## Pd3NiSb8(0001) slab (space group R-3), t_film = 7.4 Å
DFT-PBEsol results
WF: 4.33 eV

## CoNiInSb(100) slab (space group P2_1), t_film = 4.9 Å
DFT-HSE06 results
calculated band gap: 0.00 eV